Mn<sub>6</sub>Ga<sub>5</sub>Al intermetallic in Cmmm, No. 65 was studied in DFT-r2SCAN, where its slope of ln(magnetic moment) vs. ln(volume) equals 0.79 and its modulus of hydrostatic compression equals 99.2 GPa. Within DFT-r2SCAN, Co<sub>4</sub>Pt<sub>5</sub> intermetallic in I4/mmm, No. 139 is found to have a slope of ln(magnetic moment) vs. ln(volume) of 0.37 and a modulus of hydrostatic compression of 242 GPa. Within DFT-r2SCAN, ZrTiGa intermetallic in P4/nmm, No. 129 is found to have a slope of ln(magnetic moment) vs. ln(volume) of 0.80 and a modulus of hydrostatic compression of 118 GPa. MnRhP2 in Pmc21 was studied in DFT-r2SCAN, where its slope of ln(magnetic moment) vs. ln(volume) equals 2.79 and its modulus of hydrostatic compression equals 112 GPa.